First-principles data

Sr$_2$GeMoO$_6$ (P4/mmm), wavelength: 633, thickness: 10; r2SCAN+rVV10, from the optical spectrum; Drude plasma frequency 2.35 eV
Ba$_7$Bi$_8$O$_{24}$ (R32); r2SCAN, from the optical spectrum; Drude plasma frequency 3.34 eV
Na$_2$Zn$_{11}$Al$_6$ (R$\bar{3}$m), wavelength: 633, thickness: 10; PBEsol, from the optical spectrum; Drude plasma frequency 5.04 eV
BaAgO$_2$ (P4/mmm); r2SCAN, from the optical spectrum; Drude plasma frequency 4.26 eV
Mo$_3$O$_7$F$_2$ (C2); r2SCAN, from the optical spectrum; Drude plasma frequency 4.18 eV
Th$_3$Ni$_4$In$_{13}$ (Pm$\bar{3}$n); r2SCAN, from the optical spectrum; Drude plasma frequency 2.26 eV
K$_6$AlAs$_2$ (Ibam), wavelength: 555, thickness: 200; r2SCAN, from the optical spectrum; Drude plasma frequency 1.79 eV
KSnS$_2$ (P6$_3$/mmc), wavelength: 633, thickness: 10; r2SCAN, from the optical spectrum; Drude plasma frequency 2.86 eV
LiSc$_3$O$_3$N (Pm$\bar{3}$m); r2SCAN, from the optical spectrum; Drude plasma frequency 4.44 eV
Dy$_2$PS (R$\bar{3}$m); r2SCAN, from the optical spectrum; Drude plasma frequency 5.34 eV
ScIr$_3$B (Pm$\bar{3}$m); r2SCAN, from the optical spectrum; Drude plasma frequency 4.05 eV
ScCu$_3$Al$_2$ (P6$_3$/mmc); r2SCAN, from the optical spectrum; Drude plasma frequency 4.73 eV
SrLaC$_4$ (Imma); r2SCAN, from the optical spectrum; Drude plasma frequency 3.93 eV
CdIn (I4$_1$/a); r2SCAN, from the optical spectrum; Drude plasma frequency 5.44 eV
Cu11Zn3GeS15 (P31m); r2SCAN, from the optical spectrum; Drude plasma frequency 2.40 eV
BaPd$_2$Al$_2$ (I4/mmm); r2SCAN, from the optical spectrum; Drude plasma frequency 5.35 eV
La$_3$B$_{15}$H$_2$ (I4/mmm); r2SCAN, from the optical spectrum; Drude plasma frequency 4.22 eV
Al₂WCN₂ (No. 160); r2SCAN, from the optical spectrum; Drude plasma frequency 3.19 eV
Pd2Cu5Be5 (P-3m1); r2SCAN, from the optical spectrum; Drude plasma frequency 8.25 eV
ordered Mg$_{0.625}$Hg$_{0.375}$ (P6$_3$/mcm); r2SCAN, from the optical spectrum; Drude plasma frequency 5.35 eV
Na$_5$Ca$_3$Pd (P$\bar{6}$2m); r2SCAN, from the optical spectrum; Drude plasma frequency 3.74 eV
CaLaCu$_2$O$_4$ (I4/mmm); r2SCAN, from the optical spectrum; Drude plasma frequency 3.68 eV
ZnSc8Ti9N18 (R3m); r2SCAN, from the optical spectrum; Drude plasma frequency 4.12 eV
MgRuSn4 (I4/mcm); r2SCAN, from the optical spectrum; Drude plasma frequency 2.65 eV